We ran DD-PBE0 on the N$_{2}$ interstitial in amorphous InGaZnO$_{4}$ with a low mass density of 4.75 g cm⁻³ (at a site beside a void where it rests at charge 0 as an N2 molecule, with N bonded to no metal, and N bonded to Zn at 2.30 Å, Fermi level at the conduction band minimum, against N2 gas) (remark: a learned potential made the glass; not checked against measurements; without dispersion; one site in one model) and found that its formation energy (charge 0) is -0.15 eV. We ran r2SCAN+rVV10//rev-vdW-DF2 on CH$_{3}$C(O)CHC(CH$_{2}$)O on Si-precovered Rh(111) (15.9 Si/nm²) (1.57 nm² cell) (remark: the same calculation in rev-vdW-DF2 missed its lab check on clean surfaces; the slab's lower magnetic state isn't used) and found that its formation energy (against CH4(g), H2O(g) and H2(g)) is 4.48 eV. We ran RPBE//rev-vdW-DF2 on OH on O-precovered Mo(110) (15.2 O/nm²) (1.12 nm² cell) (remark: the same calculation in rev-vdW-DF2 missed its lab check on clean surfaces; the surface itself rearranges) and found that its formation energy (against H2O(g) and H2(g)) is 0.17 eV and its change in adsorption energy from the clean surface (positive if weaker) is 1.05 eV. When the CH$_{3}$C(O)CCHC(CCH)CH(CH)CH$_{2}$/Ru(10-15) adsorption system is calculated with rev-vdW-DF2 (remark: this method missed its lab check), the formation energy (against CH4(g), H2O(g) and H2(g)) is 8.23 eV.